Simulation summary

Within r2SCAN+rVV10//rev-vdW-DF2, the reaction HCOOH* → COOH* + H* on Ru(0001) precovered with 1.3 DMPD per nm² (1.59 nm² cell, dmpd: 2,4-dimethylpentadienyl) (remark: the same calculation in rev-vdW-DF2 missed its lab check on clean surfaces' barriers; the saddle has no imaginary mode on a rigid slab; any barrier to entering the layer is left out) is found to have an apparent activation barrier, referenced to the gas-phase reactant of -0.74 eV.
Within r2SCAN+rVV10//rev-vdW-DF2, Ni(CH2CHCH2)Cp adsorbed on Al/Ni-terminated NiAl(110) precovered with 12.8 Al per nm² (0.94 nm² cell) (remark: the same calculation in rev-vdW-DF2 missed its lab check on clean surfaces) is found to have a formation energy referenced to the Ni(allyl)Cp molecule in the gas phase of -1.96 eV.
Within r2SCAN, an O vacancy near the interface of a Hf0.5Zr0.5O2 and SiO2 bilayer on Si(001), Hf0.5Zr0.5O2 outermost (2.6 Å into the amorphous SiO2 from interface 4, the lower (001) face of Si against SiO2, at a site bonded to 2 Si, Fermi level at the VBM of Si, against O2 molecules) (remark: one site in one model; includes a wider rearrangement of the stack; not converged with the cell's size; not checked against measurements) is found to have an E_f (q = +2) of 6.10 eV and an E_f (q = 0) of 5.72 eV.
tin at a Σ7 (321)[-111] symmetrical tilt grain boundary in face-centered cubic iridium (1.21 solute atoms per nm²) was studied in PBEsol (remark: the same calculation in r2SCAN missed its lab check), where its min. E_seg, E(most stable segregation site) − E(most stable site in bulk Ir) equals -0.87 eV.
the aqueous cleavage of the Si-O bond of Si(CH2Cl)(CH3)2-OSiH3 (a cluster model of a silylated oxide or low-k film) by HF with H3O⁺ (3 further explicit waters, etchant at 1 mol/L, its parts already together, direct path with no adduct) was studied in PBE0-D3(BJ)/SMD//B3LYP-D4 (remark: this method missed its lab check), where its free energy of the pre-reaction complex with respect to the isolated reactants at 25 °C equals 26.9 kJ mol⁻¹, its ΔG‡ relative to separated reactants (Si–F forming, Si–O breaking, 3 H transfers, 25 °C) equals 86.5 kJ mol⁻¹ and its Gibbs free energy change from the separated reactants to the product complex at 25 °C equals 19.8 kJ mol⁻¹.
Ge interstitial at the perfect screw (0°) dislocation in elemental silicon (Fd-3m) (Burgers vector 1/2⟨110⟩, line along ⟨110⟩, core structure: glide set, reconstructed with a double period, one defect per 15.4 Å of line) was studied in HSE06 on r2SCAN geometries (remark: the same calculation in r2SCAN missed its lab check), where its binding energy to the dislocation (positive = attractive) for a mid-gap Fermi level, charge state 0 at the core and +2 in the bulk equals 2.72 eV, its defect–dislocation binding energy for q = 0, positive for attraction equals 2.82 eV and its defect–dislocation binding energy for q = -1, positive for attraction equals 3.17 eV.
Substitutional aluminum on the hafnium site (Al_Hf) in monoclinic hafnium(IV) oxide (charge +1) was studied in HSE06 (partly with r2SCAN force constants) + T-matrix (remark: not checked against measurements; the defect's scattering is probably a little low; a charged defect's resonance can depend on the cell's size; the host's anharmonic force constants fit less well than usual; rough, as a distortion around the defect is nearly unstable), where its lowest resonant phonon-scattering frequency, sharp or broad, from the scattering phase shifts equals 2.0 THz.
Within RPBE on r2SCAN+rVV10 geometries, a short-circuited W(110)/ZrO2(001)/W(110) capacitor with a polar Pca2_1 film (8 cation planes thick, bcc W strained to fit the film, abrupt single-domain model, polarization counted from cubic fluorite, with 1/2 H added for each outermost cation at its top interface, at the bottom electrode) (remark: the same calculation in r2SCAN+rVV10 missed its lab check; includes any change in the interface's bonding) is found to have an electron barrier with polarization pointing away from the electrode minus that with it pointing toward the electrode of -0.33 eV.
polar orthorhombic (Pca21) ZrO2 with Mg on 6.25% of the cation sites and Ta on 12.5% of the cation sites (stress-free, one quasi-random Zr26Ta4Mg2O64 cell, uniform polarization reversal with oxygen crossing the cation planes, through Pbcm) was studied in r2SCAN+rVV10 (remark: not checked against measurements), where its polarisation switching barrier equals 137.6 meV per formula unit, its energy of the polarization-reversed state with respect to the starting state, for a fixed dopant arrangement equals 4.4 meV per formula unit and its spontaneous polarisation along c, taken as half the switched charge equals 69.2 μC/cm².
Within a mean-field microkinetic model on r2SCAN+rVV10//rev-vdW-DF2 (worse than guessing on published processes), thermal ALD of CuAl2 on Al-terminated θ-CuAl2(001) from [Cu(Me-amd)]2, then AlH3(N(CH3)3) (doses: 10 Pa for 2 s then 100 Pa for 10 s, with 5 s purges, Me-amd: N,N'-dimethylacetamidinate) (remark: this model missed its lab check; growth from the precursor alone may be false; the precursor already loosens a ligand as it lands; the model has no sink for the precursor's carbon, so any that stays limits growth; saturation is unsure, as dense layers rebuild the surface; the cycles deposit an excess of the co-reactant's metal, off the film's composition, with solid AlN favoured; the co-reactant alone keeps depositing its own metal) is found to have a net Cu gain per ALD cycle at a substrate temperature of 200 °C of 0.45 atoms/nm².
An O atom (bonded to 2 Si at 1.63 to 1.64 Å with an angle of 150°; 0.0 Å from the defect's centre; 4.2 Å into the amorphous SiO2 from the interface) at an O dangling bond (backed by one Si) (charge 0; spin moment 1 μB; 4.2 Å into the amorphous SiO2 from the interface) in a stack of SiO2/Si(111) was studied in r2SCAN ΔSCF on HSE06 geometries (remark: atoms' shifts narrowly missed their lab check; one small model of the interface; the mean of any spin-split line; atoms move off their sites; the defect has rebonded away from its first site), where its O 1s CLS vs. the same atom with the defect absent equals -0.52 eV.
a freestanding Hf0.5Zr0.5O2 membrane with (011) faces and 8 cation layers, derived from the monoclinic P21/c polymorph (Hf and Zr in alternate planes, with 3 NH3 taken up on each face per 38 Å² cell) was studied in r2SCAN+rVV10 (remark: not checked against measurements; sensitive to the arrangement of H), where its mean bond length of OH with 2 nearest-neighbour cations at the face of lower vacuum energy equals 2.20 Å and its average partial charge (Bader) on OH attached to 2 cations on the face where the vacuum level is lower equals -0.71 e.
Substitutional nitrogen on the oxygen site (N_O) in zeta-diniobium pentoxide (on the 8f site with 2 Nb neighbours at a mean 1.94 Å) was studied in r2SCAN with HSE06 band edges (remark: an unsure finite-size correction; the host's gap is unsure; this method missed its lab check), where its (7+/5+) transition level above the valence band equals 1.52 eV and its (7+/5+) transition level below the conduction band equals 2.54 eV.
Substitutional cobalt on the titanium site (Co_Ti) in anatase (titanium(IV) oxide) (charge -2, spin 3/2, about C2 symmetry, nucleus: Co with 6 O at 2.02 to 2.13 Å, part of the defect and with the most spin) was studied in PBEsol on HSE06 geometries (remark: another electronic state than HSE06's), where its spin density integrated over the atom's Voronoi cell equals 2.580 electrons.
a Si dangling bond (backed by two Si and one Ge) with added F near the interface of nitrided SiO2 on Si0.75Ge0.25(110) strained to Si (1.0 Å into the Si0.75Ge0.25 from interface 2) was studied in HSE06 (remark: one site in one model; the site was built around H, so may be tight; a lower structure may be missing; not checked against measurements), where its energy of reaction for passivation, with the atomic chemical potential fixed by F2 molecules and EF at the centre of the Si0.75Ge0.25 band gap (negative if energy is released) equals -4.82 eV and its passivation energy E_pass (HF in, 1/2 H2 out, negative = exothermic) at midgap Fermi level of Si0.75Ge0.25 equals -1.92 eV.
Within r2SCAN, an O atom (bonded to 2 Ga and 2 Zn; 3.36 Å from the defect) at interstitial H (charge -1; as a hydroxyl; nearest metals Ga at 2.3 Å, Zn at 2.4 Å, Ga at 2.6 Å, Ga at 3.1 Å and Zn at 3.2 Å) in amorphous Ga-Zn oxide (Ga:Zn = 5:1) (remark: not checked against measurements; a learned potential made the glass; metals trap two of the electrons; without the cell's charged background, about 0.2 eV higher per unit of positive charge; with the core hole its sign may differ) is found to have an initial-state O 1s core-level binding energy shift relative to the O average in the defect-free film of -0.08 eV and an initial-state ΔBE(O 1s) vs. the same atom without the defect of 0.02 eV.
Within harmonic transition-state theory on RPBE//rev-vdW-DF2, SiF3CH3* dissociation into CH3* and SiF3* on the Co/Si-terminated CoSi2(110) surface (remark: DFT didn't follow the whole path; the reactant is unbound in this method, so this means little) is found to have a log10 of the forward rate coefficient in s⁻¹ at 200 °C of -3.8, a log10 of the forward rate coefficient in s⁻¹ at 300 °C of -1.2 and a log10 of the forward rate coefficient in s⁻¹ at 400 °C of 0.7.
The reaction Al* + 3 F* + 3 CH3SH(g) → Al vacancy + Al(SCH3)3(g) + 3 HF(g) at a top Al atom (originally bonded to 6 F) on six-coordinate site of α-AlF3(01-12) (1.92 nm² cell) was studied in rev-vdW-DF2//r2SCAN+rVV10 (remark: r2SCAN+rVV10 missed its lab check on which materials etch), where its overall reaction energy per removed atom equals 7.02 eV.
The reaction B-N + H2S → B-SH + H-N of one molecule with one B-N bond in amorphous BN with sp² bonding (at one 1.48 Å bond picked for a low transition state and for a low product, with the attacked B bonded to 3 N, and the leaving N to 3 B at angles of 102° and 143° to the bond) was studied in r2SCAN+rVV10 (remark: the glass is a bond-switching model), where its ZPE correction to the energy of the reactant complex (relative to the isolated molecule and pristine glass) equals 0.06 eV.
a dangling O bond (O bonded to only one Al) near the amorphous Al2O3/single-layer WSe2 interface (1.1 Å into the amorphous Al2O3 from interface 2, total charge 0, reaction: O-H → bare O + H on a nearby anion) was studied in r2SCAN+rVV10 (remark: one path at one site in one model; not checked against measurements), where its energy of the initial state relative to the neutral passivated site alone equals 0.18 eV, its energy of the transition state relative to the neutral passivated site alone equals 1.11 eV and its energy of the final state relative to the neutral passivated site alone equals 0.98 eV.
The carbon-beryllium pair (C_N–Be_Al) in 2H-aluminium nitride (in its lowest form at each charge) was studied in r2SCAN (remark: not checked against measurements), where its lowest principal value of the force dipole tensor at defect charge q = -1, Fermi level at the top of the valence band (positive when it dilates the crystal) equals -6.4 eV, its median eigenvalue of Pij for q = -1 and EF = Ev (positive = lattice expansion) equals 4.9 eV and its largest elastic dipole eigenvalue at charge -1, Fermi energy at the valence-band maximum (positive if the lattice expands) equals 4.9 eV.
Within r2SCAN, the 11 O atoms (those within 4 Å of the defect) at an O vacancy (charge +2; the missing O was bonded to 3 In; nearest metals In at 1.9 Å, In at 2.1 Å, In at 3.0 Å, In at 3.6 Å and In at 3.7 Å) in amorphous In-Zn-O with In:Zn = 5:1 (remark: not checked against measurements; a learned potential made the glass; includes a lasting rearrangement of the glass; without the cell's charged background, about 0.2 eV higher per unit of positive charge) is found to have a mean O 1s ΔBE (initial state, same atoms, defective minus defect-free) of -0.04 eV.
A surface Ti atom (bonded to 8 Si, and to N of the adsorbate; 0.1 Å above the adsorbate-free surface's top heavy atom) beside reacted HfCp(NMe2)3 (split into C6H18HfN3 (on Si and Ti) and C5H5 (on Ti)) on clean (001) face of TiSi2 in the C54 structure (coverage 0.64 per nm²) was studied in RPBE ΔSCF on r2SCAN+rVV10 geometries (remark: its lab check passed, but had no case like this; the thin slab distorts; the surface is metastable, as it has a lower form; other products may be lower), where its titanium 2p3/2 core-electron binding energy shift (ΔCEBE) from the same level in the substrate equals 0.55 eV.
The reaction Si-Si + CH3OH → Si-OCH3 + H-Si of one molecule with one Si-Si bond in hydrogenated amorphous silicon, with 10% H (modelled as H12Si108) (mean over 3 typical bonds) was studied in rev-vdW-DF2 on r2SCAN+rVV10 geometries (remark: barely checked against measurements; a learned potential made the glass; probably about 0.2 eV too low, to judge by coupled cluster on molecules; many such bonds gave no path; at some sites the attacked bond doesn't fully break; at some sites a higher saddle may lie on the way), where its Ea (from the molecule's lowest state next to the bond) equals 2.35 eV.
La on Hf's site next to Y on Hf's site in HfSiO4 (I41/amd) (in its lowest form at each charge) was studied in HSE06 (remark: the supercell may bias an open shell's anisotropy; not checked against measurements), where its lowest eigenvalue of the elastic dipole tensor in charge state 0 (positive for lattice expansion) equals 35.7 eV, its middle principal value of the elastic dipole tensor Pij at q = 0 (positive = expands the crystal) equals 37.5 eV and its highest principal component of the elastic dipole tensor, P_max (charge state 0, positive for expansion of the host) equals 48.7 eV.
AlAs (F-43m) with Si on 3.12% of the Al sites (6.8×10²⁰ cm⁻³) (periodic array of neutral dopants, at the undoped r2SCAN lattice, no spin-orbit coupling) was studied in TASK on r2SCAN geometries (remark: not checked against measurements), where its no. of mobile electrons per dopant atom equals 1.
Within r2SCAN+rVV10, a single adatom of Ni on a one-layer-thick MoSe2 sheet is found to have a shortest distance to an Se atom at the transition state of the lowest-barrier hop of 2.13 Å, a height above the topmost atom of the clean surface at the saddle point of the lowest-barrier hop of 1.06 Å, an atoms-in-molecules (AIM) charge at the saddle point of the minimum-barrier hop of 0.27 e and an abs(ms) of the adatom from Hirshfeld partitioning, saddle point of the lowest-barrier hop of 0.00 Bohr magnetons.
Within ωB97M-V/SMD//B3LYP-D4, Cd–S bond cleavage in Cd(OH)(H2O)2-SH (a cluster model of CdS) by HBr in aqueous solution (3 further explicit waters, etchant at 1 mol/L, its parts already together, a path on which the metal first binds the new group) (remark: this method missed its lab check; the metal has fewer neighbors than in many solids, so may react far more easily than its film; the metal may hold too few waters; ωB97M-V's barriers on metals are below measured ones) is found to have a gas-phase electronic energy component of the Gibbs free energy of activation at 25 °C of 89.0 kJ mol⁻¹, an implicit-solvent correction to the activation free energy at 25 °C of -27.8 kJ mol⁻¹, a ZPE correction to the activation free energy at 25 °C of -6.9 kJ mol⁻¹, a thermal enthalpy term ΔH‡_therm of the Gibbs energy of activation at 25 °C of 0.1 kJ mol⁻¹ and an entropy term (-TΔS) of the free energy barrier at 25 °C of 0.0 kJ mol⁻¹.
Within CCSD(T)//ωB97X-D3(BJ), the gas-phase dissociation HiPr-fmd → (CH3)2CHNHCHNC(CH3)2 + H (parent molecule: N,N'-diisopropylformamidine) (remark: not checked against measurements) is found to have a bond strength (BDE, 0 K) of 3.69 eV.
Within HSE06 ΔSCF on r2SCAN+rVV10 geometries, a C atom (in CH3Al; bonded to 3 H and Al) of reacted AlMe3 (split into CH3Al (on N) and 2 × CH3 (on Si)) on clean β-Si3N4(10-10) surface (coverage 0.76 per nm²) (remark: its lab check passed, but had no case like this; other products may be lower) is found to have a C 1s core ionization energy (relative to the vacuum level of the surface with no adsorbate, calibrated using one experimental peak) of 289.83 eV.
Within PBEsol, Mn_Sc at the Σ11 (113)[1-10] symmetric tilt boundary in L1_2-ordered Al3Sc (one solute atom per 1.11 nm²) (remark: not checked against measurements) is found to have a ΔW_sep per solute atom (Rice-Wang), solute at the most stable site of either fracture surface, negative for embrittlement of 0.05 eV.
An O atom (bonded to 2 In and 1 Ga at 1.81 to 2.12 Å) in amorphous In-Ga-Zn oxide (In:Ga:Zn = 1:1:2) (defect-free, quenched sample 8) was studied in r2SCAN (remark: such values missed their lab check; a learned potential made the glass), where its NQCC C_Q for ¹⁷O equals 4.96 MHz and its electric-field-gradient (EFG) asymmetry η equals 0.42.